First-principles data

compound & symmetry & system & method & D(E) averaged from about 0.2 eV below to about 0.2 eV above E$_F$ [states/eV per atom] \\
\hline
B2 ruthenium monoaluminide & Pm$\bar{3}$m & (110) surface plane, 8.5 Å thin film & GGA-PBEsol & 0.885 \\